Computed values

EuNi2P4 (Fddd) by r2SCAN meta-GGA -> enthalpy of formation -0.77 eV atom⁻¹